tetragonal ordered Sn0.2Si0.8 (#119), on the lattice of GeSi4
functional: DFT-r2SCAN
mean nearest-neighbour distance: 2.342 Å
average Sn-site bond length (4 nearest neighbors): 2.477 Å

triclinic BaBSe3 (#1), on the lattice of BaBS3
functional: DFT-PBEsol
mean nearest-neighbour distance: 2.201 Å
average Se-site bond length (first coordination sphere): 1.995 Å

tetragonal ordered Cd0.25Hg0.75Te (#121), +4.5% shear strain between [001] and [110]
functional: DFT-r2SCAN
mean nearest-neighbour distance: 2.835 Å
shortest Cd–neighbor distance in the first coordination shell: 2.829 Å
d_max from Cd to its first coordination shell: 2.854 Å

tetragonal Ni4AuSn3 (#123), on the lattice of Ni4AuGa3
functional: DFT-r2SCAN
mean nearest-neighbour distance: 2.526 Å
average Sn-site bond length (first coordination sphere): 2.567 Å

trigonal ordered Ga0.875Al0.125S (#156), +1% uniaxial strain along [11-20], other dimensions held
functional: r²SCAN+D3(BJ)
mean nearest-neighbour distance: 2.325 Å
shortest S–neighbor distance in the first coordination shell: 2.308 Å
d_max from S to its first coordination shell: 2.338 Å

rhombohedral Ta2ZrWC3 (#160), on the lattice of Ta2NbWC3
functional: DFT-r2SCAN
mean nearest-neighbour distance: 2.163 Å
average Zr-site bond length (6 nearest neighbors): 2.282 Å

Cd3Hg2Zn3S8 (P3m1), -3% biaxial strain in the (0001) plane, other dimensions held
functional: DFT-HSE06
mean nearest-neighbour distance: 2.401 Å
shortest Cd–neighbor distance in the first coordination shell: 2.473 Å
d_max from Cd to its first coordination shell: 2.492 Å

monoclinic Ca2Hf3O8 (#12), +2.25% shear strain between [100] and [010]
functional: DFT-r2SCAN
mean nearest-neighbour distance: 2.102 Å
shortest Hf–neighbor distance in the first coordination shell: 2.026 Å
d_max from Hf to its first coordination shell: 2.198 Å

rhombohedral In7As2Sb5 (#160), +1.5% uniaxial strain along [11-20], other dimensions held
functional: DFT-PBEsol
mean nearest-neighbour distance: 2.750 Å
shortest Sb–neighbor distance in the first coordination shell: 2.806 Å
d_max from Sb to its first coordination shell: 2.843 Å

Mg4RhAu (P4/mmm), on the lattice of Mg4RhCu
functional: DFT-r2SCAN
mean nearest-neighbour distance: 2.711 Å
average Au-site bond length (8 nearest neighbors): 2.763 Å

monoclinic BiIn2SbTe6 (#8), +6.75% shear strain between [100] and [010]
functional: r²SCAN+D3(BJ)
mean nearest-neighbour distance: 2.939 Å
shortest In–neighbor distance in the first coordination shell: 2.900 Å
d_max from In to its first coordination shell: 3.172 Å

tetragonal gold(I) bromide (#141), on the lattice of AuCl
functional: DFT-r2SCAN
mean nearest-neighbour distance: 2.401 Å
average Br-site bond length (2 nearest neighbors): 2.401 Å

cubic RhCd (#198), on the lattice of RhSn
functional: DFT-r2SCAN
mean nearest-neighbour distance: 2.728 Å
average Cd-site bond length (13 nearest neighbors): 2.956 Å

trigonal SrAl2H2 (#164), on the lattice of SrGa2H2
functional: DFT-PBEsol
mean nearest-neighbour distance: 1.885 Å
average Al-site bond length (first coordination sphere): 1.720 Å

gurimite (barium orthovanadate), -1.5% biaxial strain in the (0001) plane, other dimensions held
functional: DFT-r2SCAN
mean nearest-neighbour distance: 1.924 Å
shortest O–neighbor distance in the first coordination shell: 1.698 Å
d_max from O to its first coordination shell: 1.709 Å

monoclinic In2ScAsS3 (#8)
functional: DFT-r2SCAN
mean nearest-neighbour distance: 2.461 Å
lattice constant b: 4.112 Å
c-axis lattice parameter: 7.044 Å
lattice angle β of the conventional cell: 99.65 °
mean In–neighbor distance (4 nearest neighbors): 2.542 Å

B-V2O5 (C2/c), +1.5% shear strain between [001] and [010]
functional: DFT-r2SCAN
mean nearest-neighbour distance: 1.688 Å
shortest O–neighbor distance in the first coordination shell: 1.621 Å
d_max from O to its first coordination shell: 1.788 Å

ZrAgAl2 (P4/mmm), on the lattice of ZrCuAl2
functional: DFT-r2SCAN
mean nearest-neighbour distance: 2.831 Å
average Ag-site bond length (12 nearest neighbors): 2.841 Å

rhombohedral Cs2Na2HgSb2 (#166), on the lattice of Cs2Na2HgAs2
functional: DFT-HSE06
mean nearest-neighbour distance: 3.063 Å
average Sb-site bond length (first coordination sphere): 2.600 Å

orthorhombic TiTa2C3 (#71), on the lattice of HfTa2C3
functional: DFT-r2SCAN
mean nearest-neighbour distance: 2.245 Å
average Ti-site bond length (6 nearest neighbors): 2.253 Å

orthorhombic ordered Mg0.5Zn0.5O (#21), on the lattice of CdZnO2
functional: DFT-r2SCAN
mean nearest-neighbour distance: 2.078 Å
average Mg-site bond length (4 nearest neighbors): 2.077 Å

tetragonal TaRu3Ge2 (#123), +1.6% uniaxial strain along [001], other dimensions held
functional: DFT-PBEsol
mean nearest-neighbour distance: 2.614 Å
shortest Ge–neighbor distance in the first coordination shell: 2.573 Å
d_max from Ge to its first coordination shell: 2.620 Å

rhombohedral AgNa2YCl6 (#146), on the lattice of KNa2YCl6
functional: DFT-PBEsol
mean nearest-neighbour distance: 2.597 Å
average Ag-site bond length (6 nearest neighbors): 3.099 Å

tetradymite (Bi2Te2S) (R-3m), +3.38% shear strain between [1-100] and [0001]
functional: r²SCAN+rVV10
mean nearest-neighbour distance: 3.011 Å
shortest Bi–neighbor distance in the first coordination shell: 3.000 Å
d_max from Bi to its first coordination shell: 3.036 Å

monoclinic La6AsP3Se2 (#5), +2.4% biaxial strain in the (100) plane, other dimensions held
functional: DFT-r2SCAN
mean nearest-neighbour distance: 3.045 Å
shortest La–neighbor distance in the first coordination shell: 3.021 Å
d_max from La to its first coordination shell: 3.191 Å

Li2Ga2S3Se (C2), +4.5% shear strain between [001] and [010]
functional: DFT-r2SCAN
mean nearest-neighbour distance: 2.330 Å
shortest Se–neighbor distance in the first coordination shell: 2.391 Å
d_max from Se to its first coordination shell: 2.554 Å

MgAg2Zn3 (P6/mmm), on the lattice of MgPd2Zn3
functional: DFT-r2SCAN
mean nearest-neighbour distance: 2.625 Å
average Ag-site bond length (6 nearest neighbors): 2.596 Å

orthorhombic Zr2TiPt3GeSi2 (#44), +1.5% shear strain between [010] and [001]
functional: DFT-r2SCAN
mean nearest-neighbour distance: 2.564 Å
shortest Ti–neighbor distance in the first coordination shell: 2.544 Å
d_max from Ti to its first coordination shell: 2.553 Å

tetragonal NaBaZr2O6 (#123), on the lattice of NaBaNb2O6
functional: DFT-r2SCAN
mean nearest-neighbour distance: 2.179 Å
average Zr-site bond length (6 nearest neighbors): 2.015 Å

rhombohedral AuLaO2 (#166), on the lattice of AgLaO2
functional: DFT-r2SCAN
mean nearest-neighbour distance: 2.130 Å
average Au-site bond length (2 nearest neighbors): 2.025 Å

monoclinic cadmium orthogermanate (#12), on the lattice of Cd2HfO4
functional: DFT-r2SCAN
mean nearest-neighbour distance: 2.003 Å
average Ge-site bond length (6 nearest neighbors): 2.000 Å

Al2BAs3 (I-4m2), on the lattice of Al2BP3
functional: DFT-r2SCAN
mean nearest-neighbour distance: 2.209 Å
average As-site bond length (4 nearest neighbors): 2.249 Å